1. an O vacancy with added 2 H near the interface of monoclinic HfO2(001) on amorphous SiO2, 6.2 Å into the amorphous SiO2 from interface 1: HSE06 (remark: one site in one model; includes a wider rearrangement of the stack; the passivant doesn't stay bonded at the defect; an unsure charge correction; not checked against measurements) binding energy (positive if bound) relative to 2 separate atoms of interstitial H 3.2 Å into the amorphous SiO2 (Fermi level at the VBM of monoclinic HfO2) -2.14 eV, binding energy (positive if bound) relative to 2 separate atoms of interstitial H 3.2 Å into the amorphous SiO2 (Fermi level at mid-gap of monoclinic HfO2) -2.14 eV